DFT results

When near-interfacial Si-site C in the SiO$_{2}$/4H-SiC(11-20) system (interface 1, 0.9 Å inside the 4H-SiC) is calculated with hybrid DFT (HSE06) (remark: one site in one model; shallow levels aren't counted), the favoured charge state with the Fermi energy at the 4H-SiC VBM is 0.00 e and the stable charge state at the CBM of 4H-SiC is -1 e.